Computed values

- dimerized Si(100)-(2×1) with one terminal Si-Cl bond per dimer atom, etch step (*Si)2(*SiCl)SiCl + H2O(g) → (*Si)2SiCl(OH) + *SiHCl (H2O breaking the Si-Si dimer bond), 1.18 nm² cell: rev-vdW-DF2//r2SCAN+rVV10 (remark: not checked against measurements) binding energy of the reactant to the surface (negative if bound) -0.12 eV, ΔE_rxn from isolated reactants to product -0.17 eV
- Si₀.₅Ge₀.₅(100)-(2×1) with its dimer atoms each bearing one Cl, etch step (*Ge)(*Si)SiCl2 + HCl(g) → (*Si)SiCl3 + *GeH (HCl breaking the Si-Ge back bond; once the site has reacted with 1 Cl2), 1.22 nm² cell: HSE06-D3(BJ)//r2SCAN+rVV10 (remark: not checked against measurements; includes the strain of a crowded layer; one random arrangement of the alloy) initial-state adsorption energy E_ads (negative values indicate binding) -0.19 eV, product energy relative to the isolated reactants, at the most favourable site found -0.61 eV
- silanol-terminated SiO₂(101) in the α-cristobalite structure, αOH = 4.9 OH/nm² (single silanols only), reaction O-Hf(C5H5)(NMe2)2* + H → O-Hf(C5H5)(NMe2)(NMeCH2)* + H2 (hydrogen abstraction by a radical; following O-H* + HfCp(NMe2)3 → O-Hf(C5H5)(NMe2)2* + HNMe2; the grafted Hf is bonded to one O of the surface), 1.63 nm² cell: HSE06-D3(BJ)//r2SCAN+rVV10 (remark: not checked against measurements) binding energy before reaction (negative if bound) 0.06 eV, reaction energy with both reactants and products at infinite separation -0.50 eV, pre-desorption reaction energy, from separated reactants to adsorbed products -0.57 eV, energy cost of desorbing the gaseous product from the surface 0.07 eV
- Ge(110):Cl, reaction GeH4(g) + Cl* → H* + GeH3Cl(g) (exchange with a surface group; the two bonds swap partners) at a surface Ge atom, 1.36 nm² cell: rev-vdW-DF2//r2SCAN+rVV10 (remark: not checked against measurements; includes the strain of a crowded layer) binding energy before reaction (negative if bound) -0.28 eV, reaction energy with both reactants and products at infinite separation -0.40 eV, pre-desorption reaction energy, from separated reactants to adsorbed products 0.72 eV
- β-Si3N4(0001) with 6.0 NH2 and 6.0 NH per nm², etch step (*N)2(*NH)SiF + NH3(g) → (*N)2SiF(NH2)···*NH2 (NH3 adding across the Si-N back bond (to *NH)), 1.50 nm² cell: r2SCAN+rVV10 (remark: not checked against measurements) binding energy of the reactant to the surface (negative if bound) -0.34 eV, ΔE_rxn from isolated reactants to product 1.29 eV
- stepped H-terminated 4H-SiC(0001) surface with bilayer-high steps, reaction SiH4(g) + H* → SiH3* + H2(g) (exchange with a surface group; the molecule's Si atom gives one of its own H atoms to the leaving group, and takes the surface's) at a surface C atom at a step's edge, 2.62 nm² cell: HSE06-D3(BJ)//r2SCAN+rVV10 (remark: not checked against measurements) binding energy before reaction (negative if bound) -0.30 eV, reaction energy with both reactants and products at infinite separation 0.23 eV, pre-desorption reaction energy, from separated reactants to adsorbed products 0.19 eV, energy cost of desorbing the gaseous product from the surface 0.04 eV
- bare (0001) surface of α-Al₂O₃, etch step CF4(g) → CF2 (on 1 O) + 2 F (each on 1 Al) (CF4 breaking its C-F bond), 1.37 nm² cell: RPBE//r2SCAN+rVV10 (remark: not checked against measurements) initial-state adsorption energy E_ads (negative values indicate binding) 0.12 eV, reaction energy referenced to the separated reactants -2.01 eV